Simulation summary

Q: What does r²SCAN give for Ca3CoN3 (space group P6_3/m)?
A: The enthalpy of formation is -0.9 eV/atom.

Task: estimate the Boltzmann equation in PET-MAD, on a structure that the potential relaxed and DFT didn't result for ordered CsAgMg0.5Hg0.5Te2 (space group P4_2/mcm) (temperature: 300).
Answer: phonon ⟨Γ/ω⟩ at 300 K (MLIP, BTE) 13.99 %

Task: estimate the HSE06 result for TlBaAlTa2Si2O12 (space group P2_12_12_1).
Answer: calculated band gap 5.4 eV

Q: What does r²SCAN give for NbMo2Al (space group Ama2)?
A: The enthalpy of formation is -0.3 eV/atom.